DFT results

With r2SCAN, we obtain for a Ga atom (neighbours O at 1.86, 1.89, 1.91, 2.03 and 2.08 Å; nearest metal Ga at 3.03 Å; 2.99 Å from the defect) at an O vacancy (charge +2; the missing O was bonded to 3 Ga; nearest metals Ga at 1.9 Å, Ga at 2.2 Å, Ga at 2.8 Å, Ga at 3.0 Å and Ga at 3.3 Å) in amorphous ternary oxide containing indium and gallium in a mole ratio of 1 to 5 (remark: not checked against measurements; a learned potential made the glass; includes a lasting rearrangement of the glass; without the cell's charged background, about 0.2 eV higher per unit of positive charge; with the core hole its sign may differ) an initial-state gallium 1s core-electron binding energy minus its mean value in the film without defects of -0.78 eV and a Ga 1s BE shift (initial state only, same atom, defective minus pristine) of -0.60 eV.
Calculations on a Ga atom (with a share of the trapped electrons; neighbours O at 1.81, 1.86 and 1.88 Å; nearest metal Zn at 2.60 Å; 1.24 Å from the defect) at an O vacancy (charge 0; the missing O was bonded to 2 Ga and 1 Zn; nearest metals Ga at 1.2 Å, Ga at 1.6 Å, Zn at 2.1 Å, Zn at 2.8 Å and Ga at 3.2 Å) in amorphous ternary oxide containing gallium and zinc in a mole ratio of 1 to 1 with r2SCAN (remark: not checked against measurements; a learned potential made the glass; with the core hole its sign may differ) yield an initial-state gallium 1s core-electron binding energy minus its mean value in the film without defects of 0.08 eV and a Ga 1s BE shift (initial state only, same atom, defective minus pristine) of 0.25 eV.
Calculations on a Ga atom (neighbours O at 1.75, 1.81, 1.96 and 2.07 Å; nearest metal Ga at 3.02 Å; 2.22 Å from the defect) at an O vacancy (charge +2; the missing O was bonded to 2 Ga and 2 Zn; nearest metals Ga at 2.2 Å, Ga at 2.4 Å, Zn at 2.5 Å, Zn at 2.8 Å and Ga at 3.4 Å) in amorphous Ga-Zn oxide (Ga:Zn = 5:1) with r2SCAN (remark: not checked against measurements; a learned potential made the glass; without the cell's charged background, about 0.2 eV higher per unit of positive charge; with the core hole its sign may differ) yield an initial-state gallium 1s core-electron binding energy minus its mean value in the film without defects of 0.83 eV and a Ga 1s BE shift (initial state only, same atom, defective minus pristine) of 1.25 eV.
With r2SCAN, we obtain for a Ga atom (bonded to 5 O; 3.85 Å from the defect) at an O vacancy with one H 4.3 Å away (charge +1; as H on metal; the missing O was bonded to 1 In and 2 Ga; the metals nearest to the vacant site are Ga at 1.9 Å, In at 2.0 Å, Ga at 2.3 Å, In at 2.9 Å and Ga at 3.5 Å) in amorphous ternary oxide containing indium and gallium in a mole ratio of 1 to 2 (remark: not checked against measurements; a learned potential made the glass; without the cell's charged background, about 0.2 eV higher per unit of positive charge; with the core hole its sign may differ) an initial-state gallium 1s core-electron binding energy minus its mean value in the film without defects of -0.30 eV and a Ga 1s BE shift (initial state only, same atom, defective minus pristine) of -0.04 eV.
Calculations on a Ga atom (neighbours O at 1.84, 1.86 and 1.89 Å; H at 1.56 Å; nearest metal Ga at 2.78 Å; 1.56 Å from the defect) at an O vacancy holding one H (charge -1; as H on metal; the missing O was bonded to 3 Ga; nearest metals Ga at 1.2 Å, Ga at 1.8 Å, Ga at 2.8 Å, Ga at 2.9 Å and Zn at 3.5 Å) in amorphous ternary oxide containing gallium and zinc in a mole ratio of 2 to 1 with r2SCAN (remark: not checked against measurements; a learned potential made the glass; metals trap two of the electrons; without the cell's charged background, about 0.2 eV higher per unit of positive charge; with the core hole its sign may differ) yield an initial-state gallium 1s core-electron binding energy minus its mean value in the film without defects of -0.22 eV and a Ga 1s BE shift (initial state only, same atom, defective minus pristine) of -0.33 eV.
Calculations on a Ga atom (bonded to 5 O; 3.98 Å from the defect) at an O vacancy holding one H (charge +1; as H on metal; the missing O was bonded to 3 Ga; nearest metals Ga at 1.8 Å, Ga at 2.2 Å, Ga at 2.3 Å, Ga at 3.1 Å and Ga at 3.6 Å) in amorphous Ga2O3 with r2SCAN (remark: not checked against measurements; a learned potential made the glass; without the cell's charged background, about 0.2 eV higher per unit of positive charge; with the core hole its sign may differ) yield an initial-state gallium 1s core-electron binding energy minus its mean value in the film without defects of -0.10 eV and a Ga 1s BE shift (initial state only, same atom, defective minus pristine) of 0.00 eV.
With r2SCAN, we obtain for a Ga atom (bonded to 4 O; 3.52 Å from the defect) at an O vacancy holding one H (charge +1; as H on metal; the missing O was bonded to 1 In, 1 Ga and 1 Zn; nearest metals Ga at 2.1 Å, Zn at 2.1 Å, In at 2.7 Å, Ga at 2.7 Å and Zn at 3.1 Å) in amorphous 1:4:1 indium-gallium-zinc oxide (remark: not checked against measurements; a learned potential made the glass; without the cell's charged background, about 0.2 eV higher per unit of positive charge; with the core hole its sign may differ) an initial-state gallium 1s core-electron binding energy minus its mean value in the film without defects of 0.42 eV and a Ga 1s BE shift (initial state only, same atom, defective minus pristine) of 0.02 eV.
Calculations on a Ga atom (bonded to 5 O; 3.48 Å from the defect) at interstitial H (charge -1; as a hydroxyl; nearest metals In at 2.8 Å, In at 2.8 Å, In at 3.0 Å, In at 3.0 Å and In at 3.2 Å) in amorphous ternary oxide containing indium and gallium in a mole ratio of 2 to 1 with r2SCAN (remark: not checked against measurements; a learned potential made the glass; metals trap two of the electrons, and in HSE06 such forms are almost never as stable as charge +1; includes a lasting rearrangement of the glass; without the cell's charged background, about 0.2 eV higher per unit of positive charge; with the core hole its sign may differ) yield an initial-state gallium 1s core-electron binding energy minus its mean value in the film without defects of 0.10 eV and a Ga 1s BE shift (initial state only, same atom, defective minus pristine) of -0.04 eV.